Simulation summary

Calculations on C4O2S4 (space group P21/c, #14) with HISS yield a mean electron mass of 1.74 electron masses.